Computed values

Calculations on Y₈Sb₃Te₄ [No. 12] with HSEsol yield a DOS near EF (about ±0.4 eV) of 0.377 states/eV per atom.
With SOGGA, we obtain for bismuth incorporated on the antimony sublattice (site 3 of 3) in Mo₂Sb₃ [No. 12] (1 in 18) (remark: doubtful: the average over energy may be far from the value at the Fermi level itself, and can even change the other way) a DOS near EF (about ±0.4 eV) of 0.500 states/eV per atom.
With r2SCAN, we obtain for a neutral Sr vacancy (site 3 of 3) in BaSr3Zn2 [C2/m] (36-atom cell) a DOS near EF (about ±0.4 eV) of 1.103 states/eV per atom.
With HISS, we obtain for Nb substituting for Hf (site 1 of 2) in Hf2InC [R3m] (1 in 14) a DOS near EF (about ±0.4 eV) of 0.234 states/eV per atom.
With r2SCAN+rVV10, we obtain for Ni₂PtFe [No. 6] a DOS near EF (about ±0.4 eV) of 0.765 states/eV per atom, a spin polarisation in the vicinity of the Fermi level of -59.82 % and a maximum atom-resolved spin moment of 3.261 μB.
With AM05, we obtain for a neutral iridium vacancy defect in Ir₂Ba [No. 212] (24-atom cell) (remark: doubtful: the cell's symmetry or starting geometry may have kept it from a lower structure) a DOS near EF (about ±0.4 eV) of 0.735 states/eV per atom.
Calculations on Zn₃Ni₂Sr [No. 191] with rev-vdW-DF2 yield a DOS near EF (about ±0.4 eV) of 0.513 states/eV per atom.
With r2SCAN+SOC, we obtain for a neutral Ge vacancy (5-fold site) in La2Pd4Ge3Si [P-4m2] (30-atom cell) a DOS near EF (about ±0.4 eV) of 0.514 states/eV per atom.
Calculations on a neutral chlorine vacancy defect in a sheet of ZrCl (36-atom cell) with r2SCAN+SOC yield a DOS near EF (about ±0.4 eV) of 0.481 states/eV per atom.
With SCAN, we obtain for Nb substituting for Mg in AlB2-type MgB2 [P6/mmm] (1 in 8) a DOS near EF (about ±0.4 eV) of 0.255 states/eV per atom.
Calculations on a neutral germanium vacancy defect in ZnAu₄Ge [No. 70] (36-atom cell) with HSE06 yield a DOS near EF (about ±0.4 eV) of 0.297 states/eV per atom.
With PBEsol, we obtain for NiCo₆Ti₅ [No. 12] a DOS near EF (about ±0.4 eV) of 0.805 states/eV per atom.
With LDA, we obtain for a neutral chlorine vacancy defect (site 1 of 3) in ordered RuCl₂.₅I₀.₅ [No. 38] (32-atom cell) a DOS near EF (about ±0.4 eV) of 0.786 states/eV per atom.
With r2SCAN, we obtain for phosphorus incorporated on the nitrogen sublattice (site 4 of 4) in Zr₈N₇ [No. 12] (1 in 14) a DOS near EF (about ±0.4 eV) of 0.336 states/eV per atom.
Calculations on a neutral scandium vacancy defect (next to 2 As and 4 Te) in Sc₄AsTe₄ [No. 12] (27-atom cell) with MGGAC yield a DOS near EF (about ±0.4 eV) of 0.050 states/eV per atom.
Calculations on rhenium incorporated on the titanium sublattice in AgTi₂ [No. 139] (1 in 18) with MS1 yield a DOS near EF (about ±0.4 eV) of 0.844 states/eV per atom.
With v2-sregTM, we obtain for a neutral C vacancy in Ti4AuGaC2 [P-6m2] (32-atom cell) (remark: doubtful: the average over energy may be far from the value at the Fermi level itself, and can even change the other way) a DOS near EF (about ±0.4 eV) of 0.640 states/eV per atom.
Calculations on a neutral gallium vacancy defect in GaZnCoRh [No. 216] (32-atom cell) with r2SCAN (remark: doubtful) yield a DOS near EF (about ±0.4 eV) of 0.713 states/eV per atom.
With SOGGA, we obtain for IrMoV₁₄ [No. 123] a DOS near EF (about ±0.4 eV) of 1.328 states/eV per atom.
With r2SCAN+SOC, we obtain for a neutral silicon vacancy defect (next to 1 Mo, 5 Si and 4 W) in ordered W₀.₅Mo₀.₅Ge₀.₅Si₁.₅ [No. 123] (48-atom cell) a DOS near EF (about ±0.4 eV) of 0.249 states/eV per atom.
With rVV10, we obtain for iridium incorporated on the titanium sublattice in 1T-TiS₂ [No. 164] (1 in 9) a DOS near EF (about ±0.4 eV) of 0.285 states/eV per atom.
Calculations on Ca2IrRhGa [C2] with HSE06 yield a DOS near EF (about ±0.4 eV) of 0.308 states/eV per atom.
Calculations on Bi₃Mg₃Ga₂ [No. 69] with BEEF-vdW (remark: doubtful) yield a DOS near EF (about ±0.4 eV) of 0.396 states/eV per atom.
Calculations on La2Ru4Al3InB2 [I4mm] with OFR2 yield a DOS near EF (about ±0.4 eV) of 0.398 states/eV per atom.
With HSE03, we obtain for a neutral rhodium-on-aluminum antisite in Al₂Cu₂PtRhTi₂ [No. 115] (32-atom cell) a DOS near EF (about ±0.4 eV) of 0.505 states/eV per atom.
With PBEsol, we obtain for a neutral silver vacancy defect (site 2 of 3) in CuAg₆ [No. 139] (35-atom cell) a DOS near EF (about ±0.4 eV) of 0.266 states/eV per atom.
Calculations on Zn₄Cu₈Ca [No. 12] with HSE12 yield a DOS near EF (about ±0.4 eV) of 0.271 states/eV per atom.
Calculations on gallium incorporated on the cobalt sublattice (next to 4 Co, 6 Fe and 4 Ni) in NiCo₃Fe₃ [No. 1] (1 in 12) with AM05 yield a DOS near EF (about ±0.4 eV) of 1.012 states/eV per atom, a spin polarisation in the vicinity of the Fermi level of -54.32 %, a total magnetic moment per cell of 51.12 μB and a maximum atom-resolved spin moment of 2.565 μB.
Calculations on Bi₄Au₂Rh [No. 12] with optB88-vdW yield a DOS near EF (about ±0.4 eV) of 0.474 states/eV per atom.
With HISS, we obtain for platinum incorporated on the nickel sublattice (site 3 of 3) in Ni₅Pd [No. 164] (5% Pt) (remark: doubtful: the cell isn't fully relaxed) a DOS near EF (about ±0.4 eV) of 0.253 states/eV per atom, a spin polarisation in the vicinity of the Fermi level of -11.13 %, a total magnetic moment per cell of 20.8 μB and a maximum atom-resolved spin moment of 1.609 μB.
Calculations on Ru₆Hf₂C [No. 225] with r2SCAN+SOC yield a DOS near EF (about ±0.4 eV) of 0.934 states/eV per atom.
Calculations on Ti substituting for Mo in WMoRuNi [Pmm2] (1 in 8) with r2SCAN yield a DOS near EF (about ±0.4 eV) of 0.905 states/eV per atom.